DFT results

1. MgHg₃S₂Te₂ (space group R3m, rhombohedral): r²SCAN density 6.618 g/cm³, mean distance to the nearest neighbour 2.624 Å, lattice constant a 4.378 Å, lattice constant c 42.87 Å, mean distance from the Hg site to its 4 nearest neighbours 2.735 Å